Relaxed structures from a DFT study of the recoil ejection of HfCl3 from the surface of initially bare amorphous HfO2, then modified (added HCl: 5.0 per nm²)

They can include metastable forms, forms that only their symmetry keeps from distorting, and reference structures, such as a clean host or a free molecule. Many lattices were held, and may come from another functional. Learned potentials proposed many of the starting structures, and made any amorphous part.

A slab (6 Cl, 12 H, 28 Hf and 59 O atoms), relaxed in r2SCAN with the first 49 atoms held:
105
Lattice="11.0452 0 0 -0.3012 10.8186 0 0 0 27.5" pbc="T T F"
H 3.936 6.808 2
O 4.147 7.473 2.655
H 0.503 1.544 3.021
H 2.618 3.776 3.006
O 1.034 0.885 3.479
O 1.971 3.436 3.627
H 6.892 8.544 3.691
O 1.544 9.102 3.869
O 9.528 8.735 4.066
Hf 3.057 7.979 4.209
H 4.377 10.627 4.22
O 2.018 6.307 4.3
O 4.565 9.685 4.311
O 6.901 8.257 4.61
Hf -0.088 9.996 4.558
O 10.165 4.413 4.75
Hf 2.333 1.742 4.914
O 4.261 1.958 4.916
Hf 1.026 4.792 4.981
H 6.879 6.044 4.958
O 9.872 0.572 5.287
O 6.962 5.309 5.578
O 7.571 2.533 5.751
Hf 8.725 8.243 5.782
O 1.72 0.124 5.932
Hf 5.617 9.168 6.042
O 1.548 3.061 6.13
Hf 8.717 4.309 6.109
O 3.958 7.954 6.117
Hf 5.618 2.347 6.356
O 9.403 6.454 6.389
O 10.53 9.066 6.431
O 5.564 0.263 6.567
Hf 8.797 1.012 6.78
O 7.66 9.826 6.836
O 0.983 5.385 6.872
O 5.046 4.194 6.951
O 6.887 7.56 6.973
O 9.74 2.813 7.215
Hf 6.206 5.764 7.69
O 1.466 8.172 7.661
Hf 0.733 10.249 7.7
Hf -0.152 6.857 7.828
Hf 0.517 3.438 7.92
O 7.726 4.499 7.956
O 4.279 2.079 8.061
O 6.846 1.814 8.203
Hf 3.387 7.977 8.179
O 5.192 9.052 8.168
O 9.996 0.179 8.228
O 0.991 1.5 8.363
O 4.175 6.167 8.356
Hf 5.284 0.353 8.636
O 2.762 10.173 8.558
O 10.335 5.06 8.656
O 9.39 8.095 8.75
Hf 4.052 3.938 8.819
Hf 7.341 8.718 8.767
O 2.062 4.024 9.18
O 6.819 6.85 9.436
Hf 7.428 3.217 9.613
O 5.796 4.385 9.561
O 6.708 10.476 9.565
O 0.435 9.852 9.721
Hf 10.742 1.057 9.973
O 0.404 6.898 9.993
O 8.829 1.76 10.195
O -0.025 3.129 10.274
O 2.959 8.12 10.28
O 4.394 0.231 10.47
Hf 10.258 5.127 10.63
Hf 2.275 10.176 10.594
O 3.865 2.815 10.688
Hf 10.007 8.574 10.665
O 8.297 4.736 10.763
O 7.93 8.7 10.824
H 4.733 7.671 10.934
O 1.604 1.167 11.042
O 6.481 1.991 11.034
Hf 1.934 3.272 11.107
O 3.324 5.32 11.132
Hf 7.911 0.288 11.292
Hf 7.361 6.643 11.35
O 9.591 10.493 11.274
Hf 1.936 6.752 11.394
H 4.195 5.235 11.573
O 9.416 6.815 11.586
O 5.43 7.785 11.606
O 0.883 5.013 11.815
Hf 4.818 1.546 11.941
O 0.837 8.609 11.962
O 5.899 10.635 12.425
O 3.285 10.311 12.651
Cl 6.054 5.058 12.778
H 0.783 8.8 12.909
Hf 5.1 9.067 13.179
Cl 2.88 2.701 13.43
H 2.726 10.382 13.441
Cl 8.618 1.39 13.462
Cl 3.001 7.303 13.603
Cl 7.284 8.013 13.761
H 6.734 1.834 13.883
O 5.754 2.056 13.87
H 5.663 2.975 14.17
Cl 4.722 9.601 15.453
